Simulation summary

Q: What does ωB97M(2) with measured sublimation enthalpies give for the reaction [Al(N(CH3)2)3]2(g) + 1/2 [NiCl2]2(g) → Ni(s) + 2 Al(N(CH3)2)2Cl(g) + 2 CH3NCH2(g) + H2(g) (remark: the same calculation in ωB97M-V missed its lab check)?
A: The reaction enthalpy at 298 K is 2.14 eV.

Task: estimate the ωB97M(2) with measured sublimation enthalpies result for the reaction Ru(acac)3(g) + 15/2 O2(g) → Ru(s) + 6 CO2(g) + 9 CO(g) + 21/2 H2(g) (acac: acetylacetonate) (remark: the same calculation in ωB97M-V missed its lab check).
Answer: reaction enthalpy at 298 K -22.87 eV